## interstitial H near the interface of SiO2 on Si(001) (model 2), 7.0 Å into the Si from interface 2, bonded to 2 Si at charge +1, bonded to 1 Si at charge -1
TASK results
remark: one site in one model; its depth differs with its charge; the same calculation in HSE06 missed its lab check
effective Hubbard correlation energy U of the defect at charge 0: 0.00 eV

## titanium in place of silicon close to where SiO2 meets the polar surfaces of the 4H polytype of SiC, 1.3 Å into the 4H-SiC from interface 2, the C face, (000-1), of 4H-SiC against SiO2, at a site bonded to 4 C
DFT-HSE06 results
remark: one site in one model; includes a wider rearrangement of the stack; not converged with the cell's size; its depth differs with its charge
effective Hubbard correlation energy U of the defect at charge -2: 1.96 eV

## In on Hf's site near the interface of amorphous HfO2 on amorphous In3GaZn2O8, 2.1 Å into the amorphous HfO2 from interface 1, at a site bonded to 8 O
HISS results
remark: one site in one model; involves a charge at which the stack's own anions bond to each other; the same calculation in HSE06 missed its lab check
effective Hubbard correlation energy U of the defect at charge 0: -0.43 eV

## O_i point defect near the interface of a-HfO2 on a-SiO2, 1.3 Å into the amorphous HfO2 from interface 1, bonded to 3 Hf at charge +1, bonded to 1 Hf + 1 Si at charge -2
HISS results
remark: one site in one model; includes a wider rearrangement of the stack; the defect moves or rebonds away from this site; not converged with the cell's size; its depth differs with its charge; the same calculation in HSE06 missed its lab check
effective Hubbard correlation energy U of the defect at charge 0: 2.00 eV
effective Hubbard correlation energy U of the defect at charge -1: -1.28 eV

## near-interface O interstitial in the o-Hf0.5Zr0.5O2(100)/a-SiO2 stack, 0.8 Å into the amorphous SiO2 from interface 2, bonded to 1 O + 1 Si at charge +2, bonded to 1 Hf + 2 Si at charge -2
DFT-r2SCAN results
remark: one site in one model; not converged with the cell's size; the same calculation in HSE06 missed its lab check
effective Hubbard correlation energy U of the defect at charge -1: -0.75 eV

## N substituting for O near the a-Al2O3/a-InGa3Zn2O8 interface, 0.7 Å into the amorphous Al2O3 from interface 1, at a site bonded to 3 Al
TASK results
remark: one site in one model; includes a wider rearrangement of the stack; not converged with the cell's size; an unsure charge correction; its depth differs with its charge; the same calculation in HSE06 missed its lab check
effective Hubbard correlation energy U of the defect at charge +4: 0.74 eV
effective Hubbard correlation energy U of the defect at charge +3: -1.90 eV

## H_i point defect near the interface of a-La2O3 on a-SiO2, 2.8 Å into the amorphous La2O3 from interface 1, bonded to 1 La + 1 O at charge +1, bonded to 4 La at charge -1
DFT-HSE06 results
remark: one site in one model; the H stays a proton, with its electrons on the stack's own atoms; not converged with the cell's size; its depth differs with its charge; this method missed its lab check
effective Hubbard correlation energy U of the defect at charge 0: -1.79 eV

## Ge vacancy defect near the (001) Ge/GeO2 interface, 0.9 Å into the Ge from interface 1, at a site bonded to 2 Ge + 2 O
DFT-r2SCAN results
remark: one site in one model; the defect moves or rebonds away from this site; includes a wider rearrangement of the stack; not converged with the cell's size; the same calculation in HSE06 missed its lab check
effective Hubbard correlation energy U of the defect at charge -3: -0.03 eV

## low-density amorphous InGaZnO4 (mass density 5.53 g/cm³) containing an O_i defect, at a site where it rests at charge 0 as a peroxide ion, with O bonded to Zn at 1.98 Å, In at 2.17 Å, and O bonded to Ga at 1.99 Å, Zn at 2.05 Å, In at 2.57 Å
DFT-r2SCAN results
remark: a learned potential made the glass; not checked against measurements, and a related check on crystals missed; a single hole may be bound too weakly; one site in one model
effective U parameter (correlation energy): -0.09 eV

## interstitial O near the interface of Al2O3 on cation-terminated In0.5Ga0.5As(001), 0.7 Å into the In0.5Ga0.5As from interface 2, the lower cation-terminated (001) face of In0.5Ga0.5As against Al2O3, bonded to 1 As + 1 In at charge +2, bonded to 1 Al + 1 Ga + 1 In at charge -2
DFT-HSE06 results
remark: one site in one model; this method missed its lab check
effective Hubbard correlation energy U of the defect at charge +1: 0.09 eV

## O_i point defect near the interface of a-Al2O3 on a-InGaZn4O7, 0.1 Å into the amorphous Al2O3 from interface 1, bonded to 2 O at charge +2, bonded to 2 Al + 3 Zn at charge -2
DFT-r2SCAN results
remark: one site in one model; the defect moves or rebonds away from this site; not converged with the cell's size; its depth differs with its charge; the same calculation in HSE06 missed its lab check
effective Hubbard correlation energy U of the defect at charge 0: 0.12 eV

## Ge vacancy near the SiO2/Si0.75Ge0.25(110) interface (Si0.75Ge0.25 strained to Si), 2.6 Å into the Si0.75Ge0.25 from interface 2, at a site bonded to 4 Si
DFT-r2SCAN results
remark: one site in one model; includes a wider rearrangement of the stack; the defect moves or rebonds away from this site; not converged with the cell's size; the same calculation in HSE06 missed its lab check
effective Hubbard correlation energy U of the defect at charge 0: 0.74 eV
effective Hubbard correlation energy U of the defect at charge -1: 0.45 eV

## O vacancy near the interface of HfO2/SiO2 on Si(001) (model 2), 0.6 Å into the amorphous SiO2 from interface 3, the second interface of SiO2 with HfO2, at a site bonded to 1 Hf + 1 Si
HISS results
remark: one site in one model; a nearby site is lower; a lower state of another sort isn't counted; the same calculation in HSE06 missed its lab check
effective Hubbard correlation energy U of the defect at charge +1: 0.10 eV

## interstitial O near the a-SiO2/a-InGaZnO4 interface (model 2), 0.4 Å into the amorphous SiO2 from interface 2, bonded to 2 O at charge +2, bonded to 1 Si + 2 Zn at charge -2
TASK results
remark: one site in one model; the same calculation in HSE06 missed its lab check
effective Hubbard correlation energy U of the defect at charge +1: 0.26 eV

## Ge vacancy defect near the (001) Ge/Al2O3 interface, 4.7 Å into the Ge from interface 1, the upper (001) face of Ge against Al2O3, at a site bonded to 4 Ge
DFT-r2SCAN results
remark: one site in one model; not converged with the cell's size; the same calculation in HSE06 missed its lab check
effective Hubbard correlation energy U of the defect at charge -1: -0.17 eV
effective Hubbard correlation energy U of the defect at charge -2: 0.67 eV

## O vacancy near the interface of SiO2 on Si3N4 (model 2), 3.2 Å into the amorphous SiO2 from interface 1, at a site bonded to 2 Si
HISS results
remark: one site in one model; the same calculation in HSE06 missed its lab check
effective Hubbard correlation energy U of the defect at charge +1: -1.51 eV
effective Hubbard correlation energy U of the defect at charge 0: 4.83 eV